When the (010) face of RbCaBrI<sub>2</sub> (No. 11) (film thickness 9.2 Å) is calculated with HSE06, the electron affinity χ is 1.9 eV.

When Sc<sub>Sb</sub> in rhombohedral elemental antimony (No. 166) (1.85% Sc doping) is calculated with AM05 (remark: doubtful: the k-mesh, or the interpolation on it, may be too coarse), the density of states N(E) averaged over approximately E<sub>F</sub> ± 0.4 eV is 0.199 states/eV per atom.

We ran r²SCAN+D3(BJ)-ATM on V<sub>Zr</sub> (q = 0) (site 1 of 3) in Zr<sub>5</sub>N<sub>2</sub> (No. 2) (supercell size: 28 atoms) and found that its density of states N(E) averaged over approximately E<sub>F</sub> ± 0.4 eV is 0.721 states/eV per atom.

When a neutral Cu vacancy (next to 9 Cu and 3 Mo) in MoCu5 (R-3c) (36-atom cell, Cu-rich) is calculated with r²SCAN+SOC (remark: doubtful: it includes the strain energy of another functional's geometry), the E<sub>f</sub> is 1.4 eV.

We ran HSEsol on an isolated sheet of Cu<sub>2</sub>SnCl<sub>6</sub> (No. 148) (layer count 2) and found that its computed direct band gap is 2.344 eV.

When YCuSi (Pmmm) is calculated with PBEsol, the density of states N(E) averaged over approximately E<sub>F</sub> ± 0.4 eV is 0.484 states/eV per atom.

We ran r²SCAN+D3(BJ) on Ga<sub>8</sub>Se<sub>3</sub>S<sub>5</sub> (No. 8) (remark: doubtful: it includes the strain energy of another functional's geometry) and found that its ΔH<sub>f</sub> is -0.8 eV per atom.

We ran r2SCAN on the (0001) face of iridium (Ir) (No. 194) (film thickness 4.4 Å) and found that its density of states N(E) averaged over approximately E<sub>F</sub> ± 0.2 eV is 1.413 states/eV per atom.